Relaxed structures from a DFT study of interstitial C near the interface of Al2O3 on 4H-SiC(0001)

They can include metastable forms and reference structures, such as a clean host or a free molecule. Learned potentials proposed many of the starting structures, and made any amorphous part.

A periodic cell (Al100C151H8O162Si150, charge +1, net moment 1 μB), relaxed in HSE06:
571
Lattice="10.6706 11.0892 0 -11.5242 11.0892 0 0.2194 0.2714 24.2736" pbc="T T T"
C -3.357 11.874 0.128
C 7.741 11.874 0.123
C -0.783 3.068 0.221
C -3.794 3.735 0.217
C -4.623 6.645 0.23
C 0.425 8.197 0.202
C -5.521 9.615 0.186
C 5.578 9.615 0.176
C -1.207 14.161 0.229
C -4.219 14.822 0.214
C -7.252 15.507 0.167
C 3.845 15.516 0.184
C -5.046 17.731 0.215
C 0.004 19.285 0.21
C -2.848 19.99 0.238
C 0.048 0.078 0.286
C -7.677 7.505 0.28
C 3.42 7.502 0.267
C -2.43 8.903 0.255
C -8.519 10.466 0.273
C 2.578 10.468 0.267
C -0.382 11.172 0.287
C -6.359 12.591 0.317
C 4.738 12.596 0.321
C 2.205 2.322 0.367
C 1.28 5.218 0.356
C -1.648 5.968 0.429
C 1.779 13.415 0.376
C 0.856 16.313 0.372
C -2.07 17.056 0.429
Si 4.73 6.168 0.743
Si -2.501 2.509 0.79
Si -6.368 6.181 0.771
Si 1.691 6.997 0.847
Si -4.214 8.39 0.794
Si 6.897 8.39 0.766
Si -5.049 11.34 0.807
Si 6.05 11.343 0.798
Si -2.926 13.598 0.794
Si -5.925 14.342 0.839
Si 5.171 14.349 0.848
Si 0.45 1.827 0.88
Si -3.377 5.438 0.905
Si -7.186 9.199 0.905
Si 3.912 9.197 0.889
Si -10.231 9.887 0.883
Si 0.861 9.891 0.871
Si -2.107 10.67 0.858
Si 8.994 10.669 0.85
Si 0.023 12.919 0.887
Si -3.8 16.525 0.898
Si 1.27 18.093 0.87
Si 2.627 4.039 0.993
Si -0.402 4.726 1.047
Si -1.194 7.69 0.986
Si -8.043 12.148 0.984
Si 3.054 12.15 0.984
Si 2.201 15.133 1.007
Si -1.616 18.777 0.986
Si -0.825 15.818 1.058
C -2.505 2.512 2.723
C -6.368 6.218 2.709
C 4.729 6.194 2.673
C -4.198 8.43 2.715
C 6.921 8.431 2.679
C -5.061 11.374 2.726
C 6.039 11.378 2.721
C -2.929 13.601 2.728
C -5.927 14.341 2.745
C 0.485 1.794 2.776
C 2.61 4.012 2.842
C -3.373 5.464 2.79
C 1.737 6.946 2.754
C -1.224 7.7 2.842
C -7.214 9.197 2.779
C 3.888 9.187 2.773
C -10.188 9.916 2.776
C 0.903 9.921 2.762
C -2.079 10.66 2.76
C 9.02 10.659 2.751
C -8.058 12.137 2.828
C 3.041 12.136 2.832
C 0.061 12.884 2.784
C 5.168 14.35 2.755
C -3.796 16.55 2.785
C 1.319 18.048 2.777
C -1.644 18.787 2.842
C -0.388 4.728 2.878
C 2.186 15.104 2.855
C -0.81 15.821 2.889
Si 5.214 7.906 3.277
Si -1.234 1.295 3.388
Si -2.11 4.226 3.426
Si -5.087 4.99 3.388
Si 3.04 5.745 3.395
Si 0.046 6.464 3.448
Si -2.945 7.197 3.405
Si -5.918 7.941 3.357
Si -8.915 8.683 3.41
Si 2.157 8.67 3.359
Si -0.803 9.434 3.418
Si -3.786 10.153 3.377
Si 7.316 10.153 3.361
Si -6.759 10.901 3.412
Si 4.346 10.907 3.396
Si -9.774 11.638 3.415
Si 1.324 11.637 3.418
Si -1.66 12.384 3.396
Si -4.636 13.104 3.362
Si 6.46 13.113 3.36
Si -7.617 13.866 3.429
Si 3.481 13.87 3.44
Si -2.532 15.314 3.431
Si -5.508 16.064 3.372
Si 2.615 16.842 3.417
Si -3.363 18.283 3.396
Si -1.228 20.522 3.414
Si 0.903 3.5 3.454
Si 0.479 14.592 3.465
Si -0.368 17.559 3.46
C 5.237 7.875 5.159
C -1.232 1.299 5.291
C 0.905 3.503 5.331
C -2.101 4.241 5.311
C -5.083 4.995 5.287
C 3.039 5.732 5.297
C 0.039 6.458 5.323
C -2.943 7.209 5.298
C -5.923 7.946 5.268
C -8.912 8.683 5.303
C 2.155 8.657 5.252
C -0.79 9.436 5.314
C -3.786 10.156 5.278
C 7.311 10.158 5.268
C -6.772 10.902 5.299
C 4.332 10.875 5.306
C -9.769 11.64 5.304
C 1.333 11.636 5.313
C -1.654 12.387 5.298
C -4.641 13.107 5.271
C 6.45 13.117 5.27
C -7.626 13.859 5.313
C 3.474 13.851 5.327
C 0.483 14.594 5.341
C -2.52 15.33 5.319
C -5.501 16.06 5.272
C 2.615 16.827 5.309
C -0.37 17.557 5.336
C -3.364 18.295 5.295
C -1.227 20.525 5.303
Si 3.93 9.076 5.625
Si 0.476 1.778 5.934
Si 2.614 3.999 5.932
Si -0.391 4.731 5.937
Si -3.375 5.487 5.92
Si -6.35 6.232 5.923
Si 4.757 6.194 5.889
Si 1.738 6.935 5.923
Si -1.237 7.707 5.926
Si -4.223 8.44 5.915
Si 6.884 8.44 5.892
Si -7.201 9.177 5.919
Si 0.921 9.917 5.936
Si -2.086 10.662 5.918
Si 9.015 10.664 5.913
Si -5.065 11.386 5.91
Si 6.047 11.395 5.906
Si -8.058 12.13 5.922
Si 3.036 12.122 5.938
Si 0.05 12.871 5.942
Si -2.948 13.608 5.925
Si 8.151 13.613 5.92
Si -5.911 14.341 5.911
Si 5.183 14.361 5.921
Si 2.191 15.101 5.94
Si -0.808 15.83 5.945
Si -3.799 16.571 5.917
Si 1.335 18.053 5.944
Si -1.657 18.797 5.922
Si 0.481 21.004 5.928
C 3.782 8.677 7.41
C 0.479 1.781 7.818
C 2.609 3.996 7.82
C -0.404 4.726 7.82
C -3.365 5.504 7.801
C 4.758 6.169 7.793
C 1.669 6.884 7.816
C -1.236 7.719 7.806
C -4.228 8.446 7.803
C 6.847 8.469 7.796
C -7.208 9.183 7.814
C 0.932 9.912 7.841
C -2.093 10.668 7.804
C 9.011 10.674 7.802
C -5.076 11.386 7.796
C 6.085 11.485 7.793
C -8.059 12.134 7.805
C 3.027 12.2 7.831
C 0.054 12.876 7.83
C -2.955 13.618 7.814
C 8.16 13.642 7.809
C -5.907 14.342 7.799
C 5.187 14.386 7.811
C 2.185 15.128 7.825
C -0.812 15.837 7.828
C -3.801 16.594 7.802
C 4.319 17.331 7.812
C 1.329 18.055 7.827
C -1.664 18.805 7.8
C 0.483 21.001 7.812
C 3.997 9.682 8.22
Si -0.814 3.01 8.436
Si -1.665 5.996 8.444
Si 3.36 7.213 8.446
Si -2.528 8.942 8.44
Si 8.587 8.945 8.433
Si -0.392 11.144 8.446
Si -3.388 11.889 8.441
Si 7.762 11.939 8.441
Si -6.346 12.622 8.422
Si 4.759 12.675 8.443
Si -9.332 13.36 8.445
Si -1.249 14.105 8.439
Si -7.192 15.542 8.436
Si 3.9 15.612 8.443
Si -2.092 17.088 8.442
Si 0.045 19.28 8.449
Si -0.794 22.229 8.433
Si 1.284 5.18 8.463
Si -4.641 6.725 8.451
Si 6.446 6.727 8.457
Si 0.46 8.18 8.47
Si -5.503 9.669 8.457
Si 5.799 9.831 8.549
Si -8.487 10.418 8.45
Si 1.751 13.428 8.462
Si -4.215 14.877 8.454
Si 6.891 14.89 8.457
Si 0.894 16.34 8.464
Si 3.035 18.554 8.454
Si 2.478 10.613 8.639
C -0.824 3.002 10.315
C -1.645 6.016 10.314
C -4.636 6.722 10.332
C 6.455 6.731 10.337
C 3.437 7.469 10.309
C -2.533 8.954 10.317
C 8.57 8.956 10.312
C -0.387 11.136 10.329
C -3.416 11.889 10.335
C 7.701 11.901 10.337
C -6.352 12.654 10.292
C 4.743 12.664 10.317
C -1.263 14.093 10.316
C -7.2 15.591 10.33
C 3.9 15.6 10.336
C -2.077 17.108 10.312
C 3.024 18.55 10.35
C 0.051 19.269 10.34
C -0.796 22.22 10.315
C 1.32 5.215 10.368
C 0.473 8.186 10.36
C -5.517 9.669 10.36
C 5.623 9.701 10.41
C -8.491 10.438 10.354
C -9.327 13.381 10.354
C 1.762 13.409 10.373
C -4.209 14.906 10.368
C 6.899 14.907 10.37
C 0.892 16.318 10.37
C 2.547 10.503 10.488
Si 0.474 1.774 10.9
Si 2.622 4.012 10.95
Si -0.42 4.739 10.946
Si 4.755 6.24 10.931
Si 3.871 9.21 10.936
Si -2.118 10.673 10.914
Si 9.002 10.675 10.907
Si 0.036 12.875 10.909
Si -2.978 13.609 10.9
Si 8.134 13.619 10.907
Si -5.904 14.366 10.921
Si 5.2 14.388 10.926
Si -0.847 15.832 10.943
Si 4.335 17.333 10.943
Si -3.319 5.565 11.034
Si 1.734 6.937 10.971
Si -1.257 7.736 10.967
Si -4.232 8.437 10.995
Si 6.887 8.436 11.02
Si -7.224 9.182 10.955
Si 0.859 9.902 11.013
Si -5.128 11.397 10.977
Si 5.992 11.437 11.013
Si -8.037 12.166 10.957
Si 3.051 12.221 11.023
Si 2.196 15.13 10.959
Si -3.746 16.65 11.033
Si 1.321 18.032 10.969
Si -1.668 18.827 10.957
Si 0.478 20.984 10.952
H 0.501 1.728 12.374
H 4.701 6.237 12.418
H 0.069 12.818 12.382
H 4.31 17.307 12.432
O -0.538 4.674 12.526
O -2.032 10.748 12.544
O 9.07 10.748 12.539
O -0.968 15.756 12.523
O 2.784 4.028 12.628
O 1.832 6.893 12.626
O -1.371 7.906 12.617
O -4.201 8.305 12.591
O 6.916 8.298 12.611
O -7.343 9.274 12.605
O 3.798 9.283 12.583
O 0.832 9.664 12.644
O -5.351 11.45 12.606
O 5.758 11.491 12.637
O -7.891 12.26 12.632
O -3.093 13.55 12.56
O 8.012 13.548 12.565
O -5.913 14.293 12.591
O 5.203 14.321 12.595
O 2.37 15.143 12.635
O 1.404 17.985 12.629
O -1.778 19.001 12.607
O 0.458 20.781 12.593
O -3.121 5.739 12.657
O 3.225 12.307 12.687
O -3.544 16.825 12.655
Al -6.852 10.841 13.477
Al 4.249 10.833 13.474
Al -3.009 7.436 13.555
Al -7.497 13.998 13.554
Al 3.636 14.052 13.57
Al -3.404 18.519 13.56
Al -1.726 4.093 13.679
Al 1.95 8.459 13.72
Al -0.948 9.425 13.709
Al -2.16 15.168 13.67
Al 1.582 19.59 13.675
Al -1.357 20.53 13.689
Al -1.96 12.124 13.765
Al 9.14 12.135 13.758
Al -4.618 13.454 13.751
Al 6.486 13.463 13.763
Al 2.124 16.525 13.944
Al 2.554 5.403 13.952
O -0.759 2.614 14.133
O -1.189 13.692 14.135
O -0.63 11.104 14.427
O 10.477 11.12 14.408
O -3.344 3.782 14.591
O -2.425 8.915 14.62
O -8.379 10.145 14.596
O 2.695 10.113 14.586
O -3.569 12.12 14.603
O 7.538 12.126 14.611
O -6.381 13.045 14.632
O -3.782 14.864 14.584
O -2.819 19.996 14.615
O 3.937 4.391 14.732
O 2.849 7.069 14.734
O 4.745 13.105 14.66
O 3.512 15.512 14.741
O 2.444 18.184 14.727
O 0.439 8.732 14.806
O 0.051 19.878 14.776
Al -10.011 11.042 14.883
Al 1.078 11.049 14.896
O -9.499 12.756 14.889
O 1.583 12.751 14.914
O 1.266 4.541 14.968
O 0.84 15.637 14.961
Al 0.707 2.79 15.069
O -1.319 5.218 15.063
O -5.954 10.481 15.141
O 5.126 10.505 15.137
Al 0.276 13.888 15.073
O -1.751 16.293 15.056
O -3.466 6.82 15.241
O -3.881 17.909 15.239
Al -3.133 5.142 15.73
Al -3.56 16.227 15.725
Al -4.413 11.185 15.782
Al 6.681 11.196 15.784
Al 0.145 5.482 15.995
Al -0.286 16.574 15.985
Al -7.282 9.621 16.067
Al 3.806 9.623 16.064
Al -2.956 8.382 16.227
Al -6.782 12.463 16.241
Al 4.317 12.476 16.244
Al -3.372 19.476 16.22
Al -7.079 15.477 16.421
Al 4.019 15.488 16.428
Al 2.838 7.162 16.495
Al 2.407 18.258 16.486
O -0.147 2.387 16.639
Al 0.366 8.606 16.633
O -10.52 10.68 16.629
O 0.572 10.671 16.634
O -0.578 13.483 16.644
O 0.541 17.984 16.616
Al -0.056 19.713 16.605
O 0.979 6.879 16.653
O -6.575 8.013 16.826
O 4.524 8.014 16.814
O -8.794 8.888 16.846
O -5.293 15.465 16.759
O 5.805 15.468 16.767
O 2.303 8.884 16.851
O -3.736 10.017 16.901
O 7.357 10.015 16.889
O -5.124 12.474 16.892
O 5.972 12.472 16.906
O -7.631 11.125 17.027
O 3.456 11.131 17.015
O -7.472 13.859 17.133
O 3.622 13.868 17.14
O -1.404 8.449 17.164
O -1.821 19.551 17.154
O -2.206 5.071 17.325
O 3.258 5.533 17.267
O -2.633 16.164 17.321
O 2.823 16.63 17.269
Al 0.23 0.949 17.579
O 0.349 4.692 17.644
Al -0.2 12.039 17.575
O -0.078 15.794 17.64
O -3.814 7.448 17.716
Al -4.677 14.037 17.697
Al 6.421 14.039 17.704
O -4.236 18.541 17.708
Al -1.061 3.566 17.758
Al -1.489 14.664 17.761
Al -9.181 10.442 17.86
Al 1.915 10.447 17.858
O -2.997 13.722 18.096
O 8.101 13.719 18.1
Al -5.476 7.784 18.205
Al 5.625 7.785 18.196
Al 1.881 5.166 18.414
Al -2.46 6.484 18.364
O -9.68 12.187 18.387
O 1.413 12.189 18.384
Al 1.454 16.257 18.418
Al -2.884 17.578 18.36
O -1.445 11.227 18.55
O 9.648 11.217 18.542
O 0.574 9.057 18.627
Al -8.243 13.197 18.576
Al 2.848 13.202 18.578
O 0.153 20.155 18.624
Al -3.975 10.313 18.686
Al 7.122 10.312 18.679
O -5.553 9.482 18.893
O 5.54 9.484 18.882
Al -1.206 9.068 18.987
Al -1.628 20.17 18.979
O -0.458 2.596 19.229
O 2.381 3.552 19.203
O -0.894 13.706 19.24
O 1.947 14.643 19.207
O -8.4 9.987 19.348
O 2.693 9.992 19.347
O -1.285 7.241 19.431
Al 8.719 12.542 19.403
Al -2.379 12.551 19.404
O -5.363 14.549 19.361
O 5.732 14.55 19.367
O -1.707 18.335 19.425
O -5.743 6.46 19.517
O 5.358 6.46 19.507
O -6.923 12.273 19.481
O 4.169 12.275 19.482
O -2.91 9.306 19.622
O 8.184 9.302 19.612
O -4.157 11.902 19.552
O 6.942 11.897 19.552
O 1.695 6.43 19.684
Al -6.792 10.465 19.677
Al 4.304 10.466 19.672
O 1.267 17.52 19.686
O -2.971 5.518 19.77
Al 1.779 8.415 19.838
O -3.393 16.609 19.765
Al 1.35 19.509 19.841
Al -4.627 5.119 19.949
Al -5.049 16.207 19.94
Al 1.016 2.828 20.111
Al 0.582 13.926 20.119
Al -5.606 13.137 20.453
Al 5.485 13.139 20.458
O -7.728 8.121 20.621
O 3.377 8.125 20.608
Al -1.674 6.289 20.93
Al -2.095 17.383 20.924
O -0.892 9.695 20.97
O -1.319 20.792 20.95
Al -6.674 6.887 21.062
Al 4.424 6.884 21.05
O -10.008 12.452 21.05
O 1.086 12.457 21.052
O 0.673 4.171 21.187
O -1.915 12.244 21.205
O 9.187 12.246 21.205
O 0.253 15.265 21.201
Al 1.5 5.803 21.423
Al -2.587 9.188 21.419
Al 8.519 9.188 21.406
O -6.593 10.319 21.441
O 4.508 10.321 21.435
Al 1.079 16.897 21.43
O 1.367 9.084 21.522
Al 10.725 11.35 21.497
Al -0.377 11.353 21.499
O 0.938 20.181 21.526
O 3.42 5.468 21.604
O -7.107 13.636 21.608
O 3.988 13.642 21.613
O 2.994 16.557 21.612
O -0.078 6.838 21.736
O -2.819 7.399 21.723
O -0.5 17.929 21.737
O -3.241 18.491 21.716
O -4.655 5.144 21.786
O -4.322 13.427 21.792
O 6.772 13.425 21.794
O -5.077 16.233 21.778
O -5.374 7.871 21.859
O 5.724 7.868 21.851
O -1.855 4.691 22.018
Al -8.074 9.324 22.047
Al 3.025 9.328 22.037
O -3.838 10.357 21.975
O 7.266 10.353 21.972
O -2.278 15.785 22.018
Al -8.541 12.523 22.132
Al 2.552 12.532 22.134
Al -3.272 12.029 22.384
Al 7.826 12.027 22.378
Al -3.445 3.955 22.522
Al -0.015 8.524 22.521
Al -5.354 9.589 22.494
Al 5.747 9.587 22.482
Al -3.867 15.045 22.518
Al -0.433 19.609 22.531
Al -4.216 6.782 22.574
Al -7.587 15.144 22.612
Al 3.512 15.152 22.625
Al -4.639 17.869 22.561
Al -0.262 4.203 22.732
Al -0.686 15.305 22.742
O -8.339 10.957 23.049
O 2.758 10.961 23.043
O -7.567 8.055 23.145
O 3.533 8.062 23.134
O -1.743 9.148 23.133
O -11.136 11.439 23.148
O -0.047 11.449 23.149
O -2.153 20.237 23.121
O 2.608 2.806 23.188
O 1.223 5.247 23.22
O 2.183 13.901 23.197
O 0.799 16.349 23.233
H -6.166 12.854 23.497
H 4.928 12.866 23.501
H -1.377 6.287 23.615
H -1.795 17.374 23.615
